[GGA-PBEsol] cubic PdBe4Zn (F-43m, no. 216): phonon-limited resistivity at 300 K along the best direction = 11.82 μΩ cm, ratio of the highest to the lowest resistivity by direction = 1.00, phonon-limited resistivity at 77 K by Ziman's formula = 1.05 μΩ cm, rise of the phonon-limited resistivity with temperature at 300 K = 0.459 % per K, Drude lifetime of the electrons at 300 K = 22.0 fs, plasma energy in PBEsol = 4.34 eV